compound; symmetry; functional; remark; electron band mass [m_0]
Al2SeS; P21/m; r2SCAN; doubtful; 0.45